Computed values

crystal & symmetry & case & functional & remark & result \\
\hline
(100)-oriented T′-phase La$_2$CuO$_4$ surface & - & slab thickness = 8.0 Å & PBE & - & average nearest-neighbor distance ⟨d$_{NN}$⟩ 2.157 Å; slab thickness between the outermost nuclei 6.148 Å; smallest interatomic separation 1.887 Å \\
ordered Hf$_{0.5}$Zr$_{0.5}$O$_2$ & Pmmn & - & SevenNet-l3i5 (machine-learned potential) & - & V/N 12 Å^3/atom \\
NbW$_4$ & I4/mmm & v$_{\mathrm{W}}^{×}$ center (next to 4 Nb and 4 W), Nb-rich limit, 25-atom supercell & PBEsol & - & formation energy 3.7 eV \\
(100)-oriented ordered NiGe$_{0.5}$Si$_{0.5}$ surface & P2$_1$ & slab thickness = 4.7 Å & PBE & - & workfunction 4.6 eV \\
2H-TaS$_2$ & - & - & vdW-DF-C09 & - & density of states N(E) averaged over approximately E$_F$ ± 0.2 eV 0.756 states/eV per atom \\
W$_2$Mo$_2$SSe$_7$ & P3m1 & vanadium incorporated on the W sublattice (site 2 of 2), on 1 of 6 sublattice sites & LDA & doubtful & total spin magnetic moment of the cell 0.475 μB; maximum spin magnetic moment on a single atom 0.217 μB \\
BiTeCl & P63mc & sheet, 2 layers & PBE+D3 & - & energy of cleavage 0.3 J m⁻² \\
HfZr2TiN4 & P2/m & - & r2SCAN+SOC & doubtful: it includes the strain energy of another functional's geometry & formation enthalpy -1.9 eV/atom \\
chalcopyrite LiInTe$_2$ & I$\bar{4}$2d & v$_{\mathrm{Li}}^{×}$ center, 32-atom supercell, referenced to the pure elements & PET-OMat-S+D3(BJ) (machine-learned potential) & - & formation energy 2.3 eV \\
InAl$_2$P$_3$ & - & slab model of the (010) surface, roughly 12 Å in thickness, corresponding to a {110} face of the cubic parent & LAK & - & calculated bandgap 1.7 eV \\
GeCrTe$_3$ & R$\bar{3}$ & 2D slab, 2-layer slab & HSEsol & - & E$_{vac}$ − E$_{VBM}$ 5.3 eV \\
Nb$_4$CN$_3$ & Fmm2 & - & PBEsol & - & lattice constant a 5.692 Å; lattice constant b 5.916 Å; c 10.24 Å \\
InGa$_3$Al$_4$P$_6$As$_2$ & Cm & - & PBE & - & calculated density 3.593 g/cm^3; average nearest-neighbor distance ⟨d$_{NN}$⟩ 2.405 Å; lattice constant a 13.74 Å; lattice constant b 7.955 Å; c 7.950 Å; conventional unit cell angle β 125.3 degrees \\
Zr$_3$S$_2$Se$_4$ & P$\bar{3}$m1 & P$_{\mathrm{S}}$ center, on 1 of 8 sublattice sites & r2SCAN+D3(BJ) & doubtful & total spin magnetic moment of the cell 0.333 μB; maximum spin magnetic moment on a single atom 0.053 μB \\
Cu3Ge & P-6m2 & Fe substituting for Cu (next to 12 Cu), 3.7% Fe & PBEsol & - & lattice constant a 2.691 Å; c 8.210 Å; average nearest-neighbor distance at the 12-coordinate dopant site 2.604 Å; relative change in mean atomic volume 0.105 % \\
Na3BiO4 & P2/c & neutral Na vacancy (site 3 of 3), 32-atom cell, from the pure elements & PBEsol & - & formation energy 4.2 eV \\
(100)-oriented InScO$_3$ surface & C2/m & slab thickness = 17.2 Å & PBEsol & - & calculated bandgap 2.1 eV \\
In2AlAs3 & I-4m2 & (100) surface, 4.3 Å film & PBE0@PBE & - & calculated minimum direct band gap 2.898 eV \\
Y$_2$TaNbO$_8$ & C2 & - & r²SCAN & - & lattice constant a 7.030 Å; lattice constant b 10.98 Å; c 5.076 Å; calculated density 6.523 g/cm^3; average nearest-neighbor distance ⟨d$_{NN}$⟩ 1.959 Å; average nearest-neighbor distance around Y (CN = 8) 2.361 Å \\
TiWBSe & P$\bar{6}$m2 & I$_{\mathrm{Se}}$ center (next to 6 W), on 1 of 8 sublattice sites & PBEsol & - & density of states N(E) averaged over approximately E$_F$ ± 0.4 eV 0.438 states/eV per atom \\
TiNiSi4 & R-3m & - & PBE & - & density of states N(E) averaged over approximately E$_F$ ± 0.2 eV 0.342 states/eV per atom \\
Ba$_4$Zr$_2$SnPbO$_{12}$ & I4/mmm & - & vdW-DF-C09 & - & electron effective mass 0.23 mₑ \\
(11$\bar{2}$0)-oriented SrAl$_2$Si$_2$ surface & P$\bar{3}$m1 & slab thickness = 10.4 Å & PBEsol & - & conduction band minimum below the vacuum level 3.5 eV \\
MgZr$_2$TiBi$_2$ & Immm & - & PBE & - & V/N 23 Å^3/atom \\